Calculated properties

compound, symmetry, case, theory, result
La2LuTh, "P-3m1, No. 164", -, PBEsol, calculated band gap 0.00 eV
Li2Th(CN2)3, "P3_112, No. 151", window: 120 400, r2SCAN, "scattering efficiency of the strongest Raman line between 120 and 400 cm⁻¹ 128.1 10⁻⁹ per cm and steradian; scattering efficiency of all the Raman lines between 120 and 400 cm⁻¹, longitudinal ones aside 663.3 10⁻⁹ per cm and steradian; share of the strongest Raman line between 120 and 400 cm⁻¹ in the spectrum's area 10 %; highest vibration at Γ, without the longitudinal shift 2236 cm⁻¹"
monoclinic RbTaO3, -, -, G0W0@r2SCAN, least direct gap by G0W0 from r2SCAN 5.93 eV; excess of the least direct gap over the band gap by G0W0 from r2SCAN 0.08 eV
K2B6H6, "Fm-3m, No. 225", -, HSE06, calculated least direct gap 6.02 eV
LaPt, Cmcm, -, "phonons alone in PBEsol, at 300 K", mean free path of electrons at 300 K 7.5 nm
Rb4BaSrAg2, "P3m1, No. 156", -, r2SCAN+rVV10, formation energy -0.08 eV per atom
InF, "Pbcm, No. 57", -, r2SCAN, net magnetic moment 0.00 μB per atom
LuMgPd2, "Fm-3m, No. 225", -, r2SCAN, mean absorption of a small sphere in water from 700 to 1350 nm 1.6 μm² per μm³; mean absorption of a small sphere in water from 400 to 700 nm 43.0 μm² per μm³